First-principles data

Compound  Symmetry  System  Theory  Remark  Result
CoTeS2  R-3m  P_S, 12.5% P  GGA-PBEsol  -  average DOS within approximately ±0.4 eV of the Fermi level 0.492 states/eV per atom
AgRhF5  C2/c  -  BLYP  -  average DOS within approximately ±0.4 eV of the Fermi level 0.674 states/eV per atom; spin polarisation of the electronic states near the Fermi level -35.76 %; maximum site-projected spin moment 0.440 Bohr magnetons
Ca2Mg5As3N2  I4/mmm  Vac_Mg× (site 2 of 2), 24-atom cell  HSE12s  -  average DOS within approximately ±0.4 eV of the Fermi level 0.574 states/eV per atom
HfSe3  P21/m  Rh substituting for Hf, 1 in 8  rVV10  -  average DOS within approximately ±0.4 eV of the Fermi level 0.230 states/eV per atom
Ba2CoPtO6  Fm-3m  -  r²SCAN  not the ground state  average DOS within approximately ±0.4 eV of the Fermi level 0.507 states/eV per atom; spin polarisation of the electronic states near the Fermi level -91.21 %; maximum site-projected spin moment 2.955 Bohr magnetons
ScGe  Pnma  Pb_Ge, 25% Pb  OFR2  -  average DOS within approximately ±0.4 eV of the Fermi level 0.530 states/eV per atom
LaNi2SbC  Cmcm  -  BEEF-vdW  -  average DOS within approximately ±0.4 eV of the Fermi level 0.806 states/eV per atom
Ga3B5N4As4  Cm  Ga_As× (site 3 of 4), 32-atom cell  rMS-RPBEl  -  average DOS within approximately ±0.4 eV of the Fermi level 0.093 states/eV per atom
Ni3Bi2Se2  C2/m  neutral Se-on-Bi antisite (site 1 of 2), 28-atom cell  r²SCAN  -  average DOS within approximately ±0.4 eV of the Fermi level 0.386 states/eV per atom
Y3RhPd2In2Sn  Cm  -  r²SCAN+SOC  -  average DOS within approximately ±0.4 eV of the Fermi level 0.605 states/eV per atom
Hf3Zr2TaN6  P3m1  P_N (site 1 of 6), 4.17% P  HSE  -  average DOS within approximately ±0.4 eV of the Fermi level 0.228 states/eV per atom
Y3MnAl3Ge2  P-62m  Vac_Y×, 27-atom cell  HSE12s  not the ground state  average DOS within approximately ±0.4 eV of the Fermi level 0.351 states/eV per atom; spin polarisation of the electronic states near the Fermi level 1.30 %; maximum site-projected spin moment 4.327 Bohr magnetons
IrCo6  P-6m2  -  BEEF-vdW  -  average DOS within approximately ±0.4 eV of the Fermi level 1.050 states/eV per atom; spin polarisation of the electronic states near the Fermi level -37.92 %; maximum site-projected spin moment 1.666 Bohr magnetons
HfTi4NbN6  P4mm  -  GGA-PBEsol  -  average DOS within approximately ±0.4 eV of the Fermi level 0.410 states/eV per atom
Mg4Co  I4/m  Li substituting for Mg, 1 in 20  vdW-DF-C09  -  average DOS within approximately ±0.4 eV of the Fermi level 0.638 states/eV per atom
Ti2Ta2C3  P-1  Sn_Ta, 1 in 8  r²SCAN-L  -  average DOS within approximately ±0.4 eV of the Fermi level 0.351 states/eV per atom
Sr2PtZn3Ge4  P-4m2  -  r²SCAN  -  average DOS within approximately ±0.4 eV of the Fermi level 0.336 states/eV per atom
Ba8AuAg3  R-3m  neutral Ag vacancy, 24-atom cell  r²SCAN  -  average DOS within approximately ±0.4 eV of the Fermi level 1.101 states/eV per atom
BaSr4Ca8  C2/m  -  optB88-vdW  -  average DOS within approximately ±0.4 eV of the Fermi level 1.346 states/eV per atom
Zr2Sc4CoBi2  Amm2  -  r²SCAN  -  average DOS within approximately ±0.4 eV of the Fermi level 0.890 states/eV per atom
RhCu3  I4/mmm  Ag_Cu (site 1 of 2), 1 in 24  r²SCAN  -  average DOS within approximately ±0.4 eV of the Fermi level 0.808 states/eV per atom
TiCuAl  I4mm  -  r²SCAN+rVV10  -  average DOS within approximately ±0.4 eV of the Fermi level 0.648 states/eV per atom
Cr3WMo2C6  P3m1  Mn_Cr (site 2 of 3), 8.33% Mn  r²SCAN  -  average DOS within approximately ±0.4 eV of the Fermi level 0.269 states/eV per atom
V2W6CN7  P3m1  P_N (site 7 of 7), 14.3% P  GGA-PBEsol  -  average DOS within approximately ±0.4 eV of the Fermi level 0.439 states/eV per atom